Simulation summary

Within DFT (r2SCAN), UFeSi₂ (space group P2₁/m) is found to have a magnetic moment of 0.00 μB per atom.
Within hybrid DFT (HSE06), Rb₂NaAlBr₆ (space group Fm3̄m) is found to have a magnetic moment of 0.00 μB per atom.